Simulation summary

| Compound | Space group | Theory | Formation energy [eV/atom] |
|---|---|---|---|
| Sr2SbF | P4/mmm | DFT (PBEsol) | -2.08 |